With r2SCAN+rVV10, we obtain for an antiparallel bilayer of CdI2-type PbBr2 with its upper layer shifted 5/12 of the cell's long diagonal from AbC CbA stacking (sites lettered from the bottom, anions in capitals, AbC AcB is at 1/3) (remark: not checked against measurements) an energy relative to AbC AcB stacking of 12.30 meV per unit cell, an interlayer spacing between the facing atomic planes of 3.087 Å and an electrostatic potential step (vacuum above minus below) of -22.0 mV.

With PBEsol on rescaled r2SCAN geometries, we obtain for a free-standing 0.4 nm thick (11-20) film of Ni2Al3 (P-3m1) (2 atomic layers) (remark: this method missed its lab check on elements' work functions) a work function of 4.67 eV.